First-principles data

crystal & symmetry & system & theory & remark & result \\
\hline
gas-phase reaction SiF3(OiPr) → SiHF3 + Me2CO & - & - & ωB97M(2)//PBE0-D3(BJ) & not checked against measurements & reaction enthalpy at 298 K 162.2 kJ mol⁻¹ \\
ferroelectric LiTaO3 & R3c & Ru on Ta's site & DD-RSH-CAM & less sure for a partly filled d or f shell & trap level E$_{t}$ − E$_{v}$ (3+/2+) 1.20 eV; trap depth E$_{c}$ − E$_{t}$ (3+/2+) 5.42 eV; trap level E$_{t}$ − E$_{v}$ (0/−) 3.39 eV; trap depth E$_{c}$ − E$_{t}$ (0/−) 3.23 eV; trap level E$_{t}$ − E$_{v}$ (−/2−) 4.12 eV; trap depth E$_{c}$ − E$_{t}$ (−/2−) 2.50 eV \\
Co(CO)$_{4}$ adsorbed on the (111) facet of CoSi$_{2}$ with Si as the terminating layer & - & - & rev-vdW-DF2 & this method missed its lab check & adsorption energy E$_{ads}$ (negative = bound) -1.89 eV; formation energy relative to Co(s), CH$_{4}$(g), H$_{2}$O(g) and H$_{2}$(g) 6.75 eV \\
SiO$_{2}$ on (001)-oriented Si$_{0.5}$Ge$_{0.5}$ strained to match the silicon lattice & - & Si atom (bonded to 2 O at 1.64 to 1.65 Å and 2 Si at 2.31 to 2.33 Å; 0.9 Å into the Si0.5Ge0.5 from the interface) in a stack & HSE06 & one small model of the interface; the alloy is an ordered stand-in & net charge on Si from ground-state IAO population analysis 1.02 e \\
methyl-functionalized amorphous SiO$_{2}$ (model of SiOCH) with 2.8 Si-CH$_{3}$/nm² and 1.4 OH/nm² & - & bis(cyclopentadienyl)ruthenium adsorbed on a full inhibitor layer of acetic acid (bound by AcOH + OH* → C2H3O2* + H2O; 0.7 per nm²), 1.45 nm² of surface per supercell & transition-state theory on rev-vdW-DF2//r²SCAN+rVV10 & not checked against measurements; one patch of a glass that a learned potential made; the slab may have a lower form; with estimated vibrations & Arrhenius activation energy of molecular desorption at 250 °C 0.39 eV; lg(k$_{des}$/s⁻¹), molecular desorption, T = 150 °C 11.6; lg(k$_{des}$/s⁻¹), molecular desorption, T = 250 °C 12.5; lg(k$_{des}$/s⁻¹), molecular desorption, T = 350 °C 13.1 \\
gaseous Hf(MeCp)(NMe2)2 & - & name: bis(dimethylamido)(methylcyclopentadienyl)hafnium & binary-encounter-Bethe (BEB) theory on Hartree-Fock orbitals with an ωB97M-V threshold & not checked against measurements; Hartree-Fock's electronic state may differ from DFT's & total electron-impact ionization cross section at 8 eV 0.872 Å²; total electron-impact ionization cross section at 10 eV 2.05 Å²; total electron-impact ionization cross section at 12 eV 3.77 Å²; total electron-impact ionization cross section at 15 eV 6.75 Å²; total electron-impact ionization cross section at 20 eV 13.6 Å²; total electron-impact ionization cross section at 30 eV 23.8 Å² \\
tetragonal (P42/nmc) phase of HfO$_{2}$ doped with Be on 3.12% of cation sites, with 1.56% of the O sites vacant for charge compensation & - & epitaxial constraint: polar phase (111), biaxial strain 0%, orientation of lowest energy for this phase, 1 SQS, Hf$_{31}$BeO$_{63}$ & r²SCAN+rVV10 & the tetragonal cell is distorted, and is tetragonal only on average & mean Z* of Be 2.02 e; mean Z* of Hf 5.19 e; mean Z* of O -2.59 e \\
clean RuAl(110) & - & O atom (in CHO2; bonded to C, and to Al and Ru of the surface) of reacted HCOOH (split into CHO2 (on Al and Ru) and H (on Ru)), θ = 1.00 nm⁻² & r²SCAN+rVV10 & other products may be lower & r(O-C) 1.32 Å; r(O_ads–Al_surf) 1.90 Å; r(O_ads–Ru_surf) 2.31 Å; z coordinate relative to the highest non-hydrogen atom of the slab without adsorbate 1.7 Å \\
regular Si-O bond near the interface of nitrided SiO2 on Si(001) & - & 0.9 Å into the amorphous SiO2 from interface 1, total charge 0, reaction: among the atoms of Si-O + H2, a step that breaks H-H and forms Si-H and O-H & r2SCAN & one path at one site in one model; a more direct path may be much lower; a higher saddle may be missing; only H's modes are counted, with one too many at the saddle; not checked against measurements & ZPE correction to the forward barrier (H) 0.224 eV; zero-point energy of the transition state minus that of the reactant state, with deuterium 0.158 eV; ΔZPE‡_rev (H) -0.013 eV; ΔZPE‡_rev (D) -0.009 eV; zero-point energy contribution to ΔE of reaction, with hydrogen 0.237 eV; ZPE(final state) − ZPE(initial state), D isotope 0.167 eV \\
the gas-phase reaction AlH2(dmap) → AlH2 + dmap & - & dmap: 1-dimethylamino-2-propoxide & r²SCAN+rVV10//PBE0-D3(BJ) & not checked against measurements & reaction enthalpy at 298 K 536.0 kJ mol⁻¹ \\
gaseous YS & - & name: yttrium monosulfide & ωB97M-V//ωB97X-D3(BJ) & - & energy of the relaxed cation relative to the cation at the neutral geometry -0.03 eV; negative-ion energy change on relaxing from the neutral's geometry -0.06 eV \\
hexagonal NbSi$_{2}$ & P6$_{2}$22 & free-standing 0.88 nm thick (0001) film, 4 ML thick & PBEsol on rescaled r²SCAN geometries & this method missed its lab check on elements' work functions & Φ 4.04 eV \\
loss of a C atom from CCC* to give C2* + C* on an Al-terminated θ-CuAl$_{2}$(001) slab & - & - & rev-vdW-DF2 & the surface itself rearranges; a much lower path may exist & transition-state C–C bond length for the bond being broken 1.97 Å; rigid-slab imaginary frequency at the first-order saddle point, given as a positive number 351 1/cm; net atomic Bader charges summed over the adsorbate in the transition state -4.24 e; ΔZPE‡ (forward) -0.09 eV \\
tetragonal (P42/nmc) phase of ZrO$_{2}$ doped with Er on 18.8% of cation sites, with 4.69% of the O sites vacant for charge compensation & - & fully relaxed, single Zr$_{26}$Er$_{6}$O$_{61}$ SQS & PBEsol & not checked against measurements; nearer to cubic than to tetragonal & pseudocubic lattice parameter, shortest axis 5.121 Å; length of the middle pseudocubic axis 5.124 Å; longest pseudocubic lattice parameter 5.127 Å \\
Pt adatom on Ni(110) & - & - & transition-state theory on r²SCAN+rVV10 with RPBE's prefactor & this method missed its lab check on barriers & rate constant k$_{hop}$(25 °C) per path, second easiest direction 6.5e-19 s⁻¹; rate constant k$_{hop}$(100 °C) per path, second easiest direction 8.6e-13 s⁻¹; rate constant k$_{hop}$(250 °C) per path, second easiest direction 8.2e-06 s⁻¹; rate constant k$_{hop}$(400 °C) per path, second easiest direction 0.060 s⁻¹ \\
polar o-phase (Pca21) HfO$_{2}$ (010) film with 6 layers of metal ions and vacuum on both sides & - & polar axis ∥ c, double-sided HF adsorption at 2 per 26 Å² per face & HSE06 on r²SCAN+rVV10 geometries & not checked against measurements; sensitive to the arrangement of H; the k-mesh can miss a band edge & E$_{vac}$ − E$_{CBM}$(bulk) averaged over both faces 2.54 eV \\
(H$_{2}$)_i in a-GaZnO (Ga:Zn = 1:1) & - & mean over sites beside voids & HSE06 + transition-state theory with r²SCAN prefactors & a learned potential made the glass; not checked against measurements & log10 of the per-second rate, lowest barrier, for H$_{2}$ → metal-site H + hydroxyl at charge 0 and 100 °C 3.6; log10 of the per-second rate, lowest barrier, for H$_{2}$ → metal-site H + hydroxyl at charge 0 and 250 °C 6.0; log10 of the per-second rate, lowest barrier, for H$_{2}$ → metal-site H + hydroxyl at charge 0 and 400 °C 7.2 \\
amorphous In-Ga oxide (In:Ga = 1:1) & - & Ga atom (bonded to 4 O at 1.83 to 1.90 Å) (the lower in coupling of 2 such), defect-free, quenched sample 3 & HSE06 on r²SCAN geometries & such values missed their lab check; a learned potential made the glass; the sign means little, as η is near 1 & ⁷¹Ga quadrupole coupling constant (C_Q) -15.1 MHz \\
gaseous SnF3(OH) & - & name: trifluoro(hydroxo)tin & ωB97M-V without VV10//ωB97X-D3(BJ) & not checked against measurements & isotropic static electronic polarizability 5.66 Å3 \\
gas-phase electron-impact dissociative ionization CrO(OH) + e⁻ → O⁺ + Cr(OH) + 2e⁻ & - & - & r²SCAN-D4//ωB97X-D3(BJ) & not checked against measurements & E$_{th}$ (thermochemical, 0 K) 19.31 eV \\
amorphous InGaZnO4 & - & Zn atom (neighbours O at 1.98, 2.03, 2.07, 2.13 and 2.25 Å; nearest metal Ga at 3.02 Å; 2.31 Å from the defect) at interstitial H (charge 0; as H on metal; nearest metals Zn at 1.8 Å, Zn at 2.3 Å, In at 3.2 Å, Ga at 3.2 Å and In at 3.3 Å) & LAK on r²SCAN geometries & a learned potential made the glass; the structure isn't a minimum in HSE06; the isotropic part lacks core polarization; this form is never the stable one in HSE06 & isotropic part of the ⁶⁷Zn hyperfine interaction -12.7 MHz; smallest-magnitude principal value of the ⁶⁷Zn hyperfine tensor -9.2 MHz; ⁶⁷Zn hyperfine principal value (intermediate in magnitude) -14.0 MHz; ⁶⁷Zn hyperfine principal value (largest in magnitude) -14.9 MHz \\
zinc blende GaAs & F-43m & V$_{As}$–H$_{i}$ pair, charge -1, spin 1/2, about C1 symmetry, nucleus: Ga with 4 As at 2.45 to 2.46 Å, 4.13 Å from the atom with the most spin & HSE06 & this charge is never the stable one; the isotropic part lacks core polarization & isotropic hyperfine parameter a(⁶⁹Ga) 137 MHz; ⁶⁹Ga anisotropic hyperfine parameter b (A∥ = a + 2b) 6.58 MHz \\
TiN(111) ending in a complete oxygen layer at the would-be nitrogen sites, with every third O atom bonded to H & - & tricarbonyl(1,3-cyclohexadiene)ruthenium adsorbed, 0.93 nm² of surface per supercell & rev-vdW-DF2//r²SCAN+rVV10 & not checked against measurements & molecular E$_{ads}$, negative for exothermic adsorption -0.74 eV \\
aqueous conversion of [RuF2(H2O)4]²⁺ (octahedral, triplet) to [RuF2(H2O)4]²⁺ (octahedral, singlet) & - & - & r²SCAN-D4/SMD//B3LYP-D4 with no outer waters & not checked against measurements & standard Gibbs free energy change at 25 °C 106.3 kJ mol⁻¹ \\
h-BN & - & C$_{N}$, at the measured lattice, charge 0, spin 1/2, about D3h symmetry, nucleus: B with 3 N at 1.44 to 1.46 Å, 2.9 Å from the atom with the most spin, mean of 3 alike & PBEsol on HSE06 geometries & - & isotropic hyperfine parameter a for ¹¹B -1.27 MHz; ¹¹B anisotropic hyperfine constant b (A∥ = a + 2b) -0.53 MHz; ¹¹B quadrupolar coupling constant C$_{Q}$ 3.49 MHz; net unpaired spin inside the atomic Voronoi polyhedron 0.011 electrons \\
second transition state in the aqueous cleavage of the Si-O bond of SiF3-OB(OH)3⁻ (a cluster model of borosilicate glass) by F⁻ & - & 3 further explicit waters, etchant at 1 mol/L, associative path; at this point: Si-O forms & B3LYP-D4/C-PCM & continuum solvation is poor at so high a charge & interatomic distance r(Si-O) for the bond to the departing group 1.666 Å; abs(ν$_{imag}$) 101 1/cm; r(Si–O, forming) 2.702 Å; angle of the bond being formed to the leaving-group bond 80 ° \\
HNMe2 adsorbed on Si(100)-(2×1), with one H on each dimer atom & - & coverage 0.85 per nm², intact & r²SCAN+rVV10 & - & energy cost of deforming the surface to its adsorbed geometry 0.01 eV; distortion energy of the adsorbate, E$_{dist}$,ads 0.00 eV; interaction energy (E$_{int}$) of the distorted fragments, adsorbate and surface -0.32 eV; change in nonlocal dispersion energy on adsorption -0.17 eV \\
zinc blende GeSi & - & O$_{Ge}$, ordered structure, neutral defect, O relaxed off-site, resembling an interstitial–vacancy pair, defect concentration 1×10²⁰ cm⁻³ & HSE06 (partly with r²SCAN force constants) + T-matrix and Boltzmann transport & the same calculation in r2SCAN missed its lab check; from a small supercell, whose images affect the defect strongly; the real, disordered material conducts heat much less well & lattice thermal conductivity κ$_{L}$ at 300 K for a boundary mean free path of 20 nm 6.65 W/m-K; lattice thermal conductivity κ$_{L}$ at 300 K for a boundary mean free path of 100 nm 11.6 W/m-K; lattice thermal conductivity κ$_{L}$ at 300 K for a boundary mean free path of 1000 nm 18.4 W/m-K \\
4H-SiC & P6$_{3}$mc & Cd$_{C}$, Wyckoff 2b site, 4-fold coordinated by Si, mean neighbour distance 1.88 Å & G0W0 from r²SCAN + r²SCAN relaxation energies & an unsure finite-size correction; the host's gap may be too narrow; not converged with the cell's size; not checked against measurements & trap level E$_{t}$ − E$_{v}$ (4+/3+) 0.50 eV \\
a shorted capacitor of wurtzite Al0.67Sc0.33N (0001) between Al(111) electrodes & - & 8 cation planes thick, ordered alloy with zigzag chains of the rarer cation, fcc Al strained to fit the film, abrupt single-domain model, with 1/3 O added for each outermost cation at its top interface, polarized away from the top interface & RPBE on r²SCAN+rVV10 geometries & not checked against measurements; an electrode reconstructed & E$_{z}$ in the film (+z along the out-of-plane polarization) -4.9 MV/cm \\
a-SiCN:H with 21 at.% H (modeled as Si$_{46}$N$_{32}$C$_{26}$H$_{28}$) & - & one He atom, guest in the most stable position of one cell, its centre 2.37 Å from the nearest atom of the empty glass, nearest guest–host pair He–H at 2.39 Å & r²SCAN on r²SCAN+rVV10 geometries & not checked against measurements; the glass is a bond-switching model & binding energy of the dissolved species in the host (free gas as zero, negative if bound) 0.04 eV \\
gas-phase ion-pair formation e⁻ + Mg(iPr)Cl → Mg(iPr)⁺ + Cl⁻ + e⁻ & - & - & ωB97M-V//ωB97X-D3(BJ) & not checked against measurements & E$_{th}$ (thermochemical, 0 K) 7.57 eV \\